First-principles data

Within scalar-relativistic CCSD(T), a neutral Mg atom interacting with a neutral Au atom in vacuum (lowest electronic state found, spin-unrestricted) (remark: unlike r2SCAN's) is found to have a 2M_S at R = 1.1 Å of 1.

the aqueous cleavage of the Sn-O bond of Sn(OH)3-OZn(OH)(H2O)2 (a cluster model of an oxide of In, Ga, Zn or Sn, such as IGZO or ITO) by HF with H3O⁺ (3 further explicit waters, etchant at 1 mol/L, its parts already together, a path on which the metal first binds the new group) was studied in PBE0-D3(BJ)/SMD//B3LYP-D4 (remark: this method missed its lab check; the metal has fewer neighbors than in many solids, so may react far more easily than its film; the metal may hold too few waters; ωB97M-V's barriers on metals are below measured ones; forms with a further bridge, which can be much lower, were left out), where its Gibbs free energy of activation ΔG‡ at 25 °C for the greatest climb from the reactants or any previously reached minimum equals 31.6 kJ/mol and its log10 of the Eyring rate constant per bond (s⁻¹) at 25 °C and 1 M preassociated etchant equals 7.3.